Calculated properties

In8P3Sb5 (Cm), Cm order with 46% unlike pairs; vdW-DF-C09 (remark: doubtful: it includes the strain energy of another functional's geometry); E_rel (reference: Cm ordering, 54% unlike pairs): 14.42 meV/atom
triclinic Zn2CdHg2Se2Te3 (No. 1), P1 order with 59% unlike pairs; GGA-PBEsol; E_rel (reference: Cm ordering, 54% unlike pairs): 0.112 meV/atom
monoclinic CaCu2SiSe3Te (No. 8), Cm order with 44% unlike pairs; r²SCAN (remark: doubtful: it includes the strain energy of another functional's geometry); E_rel (reference: Cm ordering, 54% unlike pairs): 8.674 meV/atom